First-principles data

monoclinic aluminum niobate / r2SCAN, with faces that PET-OMat relaxed and DFT didn't / nanoparticle formation energy at a size of 5 nm, from slabs relaxed only with a machine-learned interatomic potential: -3.015 eV per atom
barium disilicate (space group Pmn21), face: (0 1 0) / r2SCAN, with faces that PET-OMat relaxed and DFT didn't / nanoparticle formation energy at a size of 5 nm, from slabs relaxed only with a machine-learned interatomic potential: -3.068 eV per atom
BaBi2O6 (space group P-31m), face: (0 0 1) / r2SCAN, with faces that PET-OMat relaxed and DFT didn't / nanoparticle formation energy at a size of 5 nm, from slabs relaxed only with a machine-learned interatomic potential: -1.414 eV per atom
N2SeTh2 (space group P-3m1) / r2SCAN, with faces that PET-OMat relaxed and DFT didn't / nanoparticle formation energy at a size of 5 nm, from slabs relaxed only with a machine-learned interatomic potential: -2.070 eV per atom
rhodium trifluoride (space group R-3c) / r2SCAN, with faces that PET-OMat relaxed and DFT didn't / nanoparticle formation energy at a size of 5 nm, from slabs relaxed only with a machine-learned interatomic potential: -1.728 eV per atom